[HSE12] ordered Sc0.5Al0.5N, (001) slab, about 8 Å thick ({100} on the underlying cubic axes), with Ga for the outermost Sc: electron affinity χ = 3.41 eV